Calculated properties

Al at the Σ7 (0001) twist grain boundary in hcp Ru, segregation site: most open Ru, boundary area per solute atom = 1.33 nm² | DFT-r2SCAN (remark: this method missed its lab check) | segregation energy ΔE_seg from a bulk Ru substitutional site (negative if bound) -0.51 eV
the gas-phase ion-pair formation e⁻ + WF2Cl → WF2⁺ + Cl⁻ + e⁻ | r²SCAN-D4//ωB97X-D3(BJ) (remark: not checked against measurements) | thermodynamic threshold energy at 0 K 9.00 eV
Hf-doped wurtzite Al₀.₇₅Sc₀.₂₅N with Hf on 6.25% of cation sites and charge-compensating vacancies on 2.08% of cation sites, (0001) film, εxx = εyy = -3%, single SQS cell (Al₃₂Sc₁₂Hf₃N₄₈), single ferroelectric domain | r²SCAN+rVV10 (remark: not checked against measurements) | e33 1.87 C/m2 | e31 -0.78 C/m2 | e15 -0.46 C/m2 | effective thin-film piezoelectric coefficient e31,f -1.71 C/m2
the gas-phase reaction TaHI4 → TaI3 + HI | transition-state theory on PBE0-D3(BJ)//ωB97M-V (remark: not checked against measurements; the saddle lies below the separated products; the products need a change of spin) | log10 of the HPL rate constant k∞ in s⁻¹ at 200 °C -10.7 | log10 of the HPL rate constant k∞ in s⁻¹ at 300 °C -6.4 | log10 of the HPL rate constant k∞ in s⁻¹ at 400 °C -3.4
monoclinic hafnium dioxide, Sn_{Hf}, most favourable atomic arrangement for each defect charge | DD-r²SCAN (remark: not checked against measurements) | V_rel (q = 0) -0.1 Å³ | slope of the defect formation energy versus biaxial strain in the (001) plane (tensile positive) for charge state 0 36 meV/% | strain derivative of the defect formation energy under uniaxial tension along [100], charge state 0 2 meV/%
a-Si₃N₄ with 4.3 NH₂/nm² and 4.3 NH/nm², reaction Mo(CO)6 → Mo(CO)5* + CO at a full inhibitor layer of 1,2,4-triazole (bound by triazole + NH2* → C2H2N3* + NH3; 3.4 per nm²), less one molecule per cell,, A = 1.16 nm² per cell | optB88-vdW//r²SCAN+rVV10 (remark: not checked against measurements; its edge-sharing tetrahedra may be unusually reactive; one patch of a glass that a learned potential made; the slab has a lower form) | TS energy relative to separated reactants 0.70 eV | Ea from the adsorbed state 1.58 eV | shift of the transition-state energy by the inhibitor, inhibited less uninhibited surface, each at its best site 0.27 eV | reaction energy with the products still adsorbed, referenced to the separated reactants 0.05 eV | reaction energy from the separated reactants to the separated products 0.20 eV
adlayer of CoCp on Co/Si-terminated CoSi2(110), in-plane cell area 1.21 nm² | rev-vdW-DF2 (remark: the program warned about an electronic state) | work function at a coverage of 4.9 per nm² 4.34 eV | average net Bader charge on each adsorbate at 4.9 nm^-2 -0.33 e
amorphous InGaZnO4 (cooled at 3 K/ps), O atom (bonded to 1 In and 3 Zn; 3.76 Å from the defect) at interstitial H (charge -1; as a hydroxyl; nearest metals Ga at 2.4 Å, Ga at 2.5 Å, Zn at 2.5 Å, Ga at 2.8 Å and In at 2.8 Å) | DFT-r2SCAN (remark: not checked against measurements; a learned potential made the glass; the structure isn't a minimum in HSE06; metals trap two of the electrons, and in HSE06 such forms are almost never as stable as charge +1; includes a lasting rearrangement of the glass; without the cell's charged background, about 0.2 eV higher per unit of positive charge; with the core hole its sign may differ) | initial-state O 1s core-level binding energy shift relative to the O average in the defect-free film -0.04 eV | initial-state chemical shift of the O 1s XPS binding energy from the same atom's defect-free value -0.27 eV
gaseous Ni(OAc)2 | ωB97M-V//PBE0-D3(BJ) (remark: a ground state's spin is unsure) | ΔE(BS singlet − triplet) 2.0 kJ/mol
a-In-Ga-O (cation ratio In:Ga = 1:1), Ga atom (bonded to 4 O; 3.54 Å from the defect) at an O vacancy holding one H (charge +1; as H on metal; the missing O was bonded to 3 In; nearest metals In at 2.0 Å, In at 2.2 Å, In at 2.5 Å, Ga at 3.4 Å and In at 3.4 Å) | DFT-r2SCAN (remark: such values missed their lab check; a learned potential made the glass) | gallium-71 quadrupolar coupling C_Q 27.1 MHz | electric field gradient asymmetry parameter 0.73
a stack of SiO2 on 4H-SiC(11-20), interface 2 | DFT-HSE06 (remark: one small model of the interface; this method missed its lab check) | valence band offset (VBM of 4H-SiC less that of amorphous SiO2) 2.11 eV | conduction band offset (CBM of amorphous SiO2 less that of 4H-SiC) 2.23 eV
amorphous In-Ga-Zn oxide (In:Ga:Zn = 1:3:6), O atom (bonded to 2 In and 2 Zn; 3.80 Å from the defect) at an O vacancy (charge +2; the missing O was bonded to 1 In and 3 Zn; nearest metals Zn at 2.2 Å, In at 2.4 Å, Zn at 2.8 Å, Ga at 3.0 Å and Zn at 3.0 Å) | LAK on r²SCAN geometries (remark: such values missed their lab check; a learned potential made the glass) | C_Q(¹⁷O) 2.36 MHz